Crystal & Symmetry & System & Theory & Remark & Result \\
\hline
Al$_3$PAs$_2$ & P6$_3$mc, No. 186 & silicon substituting for arsenic (site 1 of 2), 1 out of 16 & r2SCAN+D3(BJ)-ATM & doubtful: the moment doesn't fit the electron count, so bands are partly filled on this k-mesh & total magnetic moment per cell 0.556 μ_B; maximum spin magnetic moment on a single atom 0.133 μ_B \\
GaNiLa (11$\bar{2}$0) surface & P6$_3$/mmc, No. 194 & 4.3 Å thick film & DFT-PBEsol & - & specific surface energy 1.22 J m-2 \\
SnTa$_3$ & Pm$\bar{3}$n, No. 223 & ruthenium substituting for tin, 1 out of 8 & DFT-PBEsol & - & density of states within about 0.4 eV of the Fermi energy 0.930 states/eV per atom \\
AuCl$_{2}$K (11$\bar{2}$0) surface & P6$_{3}$/mmc, no. 194 & film 7.4 angstroms in thickness & hybrid DFT (HSE06) & - & calculated direct band gap 4.819 eV \\
ZnAgPd$_2$ & P4/mmm, No. 123 & gallium substituting for zinc, 12.5% Ga doping & r2SCAN+SOC & - & density of states within about 0.4 eV of the Fermi energy 0.242 states/eV per atom \\
silyl rubidium (0 1 0) surface & P2$_1$/m, No. 11 & 13.4 Å thick film & DFT (r2SCAN) & - & ionisation energy 4.05 eV \\
CuCo$_4$ & I4/m, No. 87 & - & GAM & - & net magnetization 1.42 Bohr magnetons per atom \\
GaAl$_2$In$_3$Sb$_6$ & P31m, No. 157 & - & MACE-MPA-0 (machine-learned potential) & - & V/N 32.9 Å3/atom \\